Calculations on the point defect Ge_Co× (site 2 of 2) in clinopyroxene cobalt metagermanate (40-atom simulation cell, with respect to the elemental phases) with r2SCAN meta-GGA yield a defect formation energy of 1.23 eV.

Calculations on a film, in (110) orientation, of Hf-Au-Ag compound HfAuAg (slab thickness of about 8 Å) with HISS yield a work function of 4.52 eV.

With HSE06 hybrid DFT, we obtain for the point defect P_S (site 1 of 3) in trigonal Cd₂Zn₄S₃Se₃ (P3m1) (substituted fraction x = 1/12) a calculated gap between filled and empty levels of 0.000 eV.

Calculations on tetragonal B₂AsP (P4̄m2) with MACE-MPA-0+D3(BJ) (machine-learned potential) yield a volume of 12.4 Å³/atom.

Calculations on cubic Mg-Ag-Sn compound MgAgSn (F4̄3m) with GGA-PBEsol yield a density of states within about 0.2 eV of the Fermi level of 0.354 states/eV per atom, a mean Fermi velocity of 9.947 10⁵ m/s, a shear modulus (Hill average) of 24.41 GPa, a Young's modulus (Hill average) of 64.99 GPa, an elastic constant C11 of 88.73 GPa and an elastic constant C12 of 51.83 GPa.

With HSE06 hybrid DFT, we obtain for the point defect Zn_Hg in rhombohedral HgCrF₆ (mercury chromium fluoride) (R3̄) (substituted fraction x = 1/4) (remark: doubtful) a calculated widest gap near the Fermi level of 2.797 eV.

With LDA+U, we obtain for triclinic NiTa₂F₁₂ (nickel tantalum fluoride) (P1̄) a largest spin moment on one atom of 1.781 μB.

Calculations on orthorhombic La₂Pd₂SiGe₃ (Amm2) with PET-OMat-S (machine-learned potential) yield an energy of formation of -0.84 eV/atom.

With GGA-PBEsol, we obtain for rhombohedral Rh-Co-Pt compound RhCo₃Pt(112̄0) surface (R3m) (3.9 Å thick) a surface energy of 2.56 J/m2.

With HSE06 hybrid DFT, we obtain for a film, in (101) orientation, of Rh-Al compound Rh₅Al (~11 Å thick ({331} of the parent cubic lattice), outermost Rh replaced by Ir) a density of states within about 0.2 eV of the Fermi level of 0.649 states/eV per atom.

Calculations on monoclinic TeSe₂ (C2) with r2SCAN+D3(BJ) yield a lattice constant a of 7.648 Å, a lattice constant b of 4.270 Å and a lattice constant c of 5.331 Å.

Calculations on a neutral As-on-In antisite (site 7 of 7) in In7GaAsSb7 (Cm) (48-atom cell) with HSE06 hybrid DFT (remark: doubtful) yield a net spin moment of the cell of 0.500 μB and a largest spin moment on one atom of 0.060 μB.

Calculations on a film, in (101̄0) orientation, of Y-Mn-Sn compound Y₆MnSn₂ (thickness t ≈ 14 Å (ordered-cell indices)) with HSE06 hybrid DFT yield a density of states within about 0.2 eV of the Fermi level of 0.409 states/eV per atom and a largest spin moment on one atom of 4.053 μB.

Calculations on the point defect Cu_Cd in tetragonal cadmium indate (I4₁/amd) (substituted fraction x = 1/4) with r2SCAN meta-GGA yield a substitution energy of 2.37 eV.

Calculations on Ti substituting for Bi in LuBiO3 (Pnma) (12.5% Ti) with HSE06 hybrid DFT yield a calculated widest gap near the Fermi level of 1.587 eV, a calculated gap between filled and empty levels of 1.587 eV, a net spin moment of the cell of 1 μB and a largest spin moment on one atom of 0.152 μB.

Calculations on tetragonal Cr-Ni compound CrNi₅(110) surface (P4/mmm) (3.5 Å thick) with GGA-PBEsol yield a net moment of 0.47 μB/atom.